* ordered Ge₀.₉Si₀.₁ (R3m), -1.2% biaxial strain in the (0001) plane: GFN1-xTB (tight binding) E_strained − E_unstrained 3.123 meV per atom, average in-plane stress (tensile positive) -1.757 GPa
* zinc blende aluminium phosphide, +1.5% uniaxial strain along [001]: GFN1-xTB (tight binding) E_strained − E_unstrained 1.032 meV per atom, stress along the uniaxial loading direction (positive for tension) 1.031 GPa
* BiSb₃Se₂Te₄ (Cm), +2.25% uniaxial strain along [010]: PBE+D3(BJ) E_strained − E_unstrained 2.527 meV per atom, stress along the uniaxial loading direction (positive for tension) 1.192 GPa
* ordered SnS₀.₅Se₀.₅, freestanding sheet, +1.2% uniaxial strain along a shortest lattice vector: PBE E_strained − E_unstrained 0.675 meV per atom, σ2D (uniaxial, tensile positive) 0.407 N/m
* Ga₆TeS₂Se₃ (P321), -3.6% biaxial strain in the (0001) plane, other dimensions held: PBE+D3(BJ) (remark: doubtful) E_strained − E_unstrained 26.57 meV per atom
* Pb₂SnSSe₂ (Immm), +1.5% uniaxial strain along [100], other dimensions held: PBE E_strained − E_unstrained 1.683 meV per atom, stress along the uniaxial loading direction (positive for tension) 1.245 GPa
* NbWS4, sheet, -1.5% biaxial strain in its plane: PET-OMat-S (machine-learned potential) E_strained − E_unstrained 6.639 meV per atom, mean in-plane stress (σxx + σyy)/2 (negative in compression) -2.333 N/m
* ScInN2 (R-3m), -1.6% biaxial strain in the (0001) plane: PBEsol E_strained − E_unstrained 8.676 meV per atom, average in-plane stress (tensile positive) -7.522 GPa
* ordered Zr₀.₅Ti₀.₅MoSi₂ (Pmm2), -2% uniaxial strain along [001]: r2SCAN (remark: doubtful) E_strained − E_unstrained 2.794 meV per atom
* InGaO3 (R-3), +2.4% biaxial strain in the (0001) plane, other dimensions held: PET-MAD-S 1.6 (machine-learned potential) E_strained − E_unstrained 18.76 meV per atom, average in-plane stress (tensile positive) 10.66 GPa
* ordered Ge₀.₁₂₅Si₀.₈₇₅ (P4̄3m), -1% uniaxial strain along [111]: PBE E_strained − E_unstrained 1.150 meV per atom, stress along the uniaxial loading direction (positive for tension) -1.733 GPa
* LaLuCO (R3m), -3% uniaxial strain along [0001]: SevenNet-0 (machine-learned potential) E_strained − E_unstrained 5.378 meV per atom, stress along the uniaxial loading direction (positive for tension) -3.216 GPa